{"formula": "Ir growth on Ir(111) by thermal ALD with alternating Ir(CH2CHCHCH2)Cp and H2O pulses", "case": "doses: 10 Pa for 2 s then 100 Pa for 10 s, with 5 s purges", "xc": "a mean-field microkinetic model on rev-vdW-DF2 (worse than guessing on published processes)", "remark": "this model missed its lab check; the model has no sink for the precursor's carbon, so any that stays limits growth; no growth of Ir, with solid C favoured; that may be false, as this functional puts deposition too far uphill; not yet steady", "net GPC (Ir, 100 °C) [atoms/nm²]": 0.0057}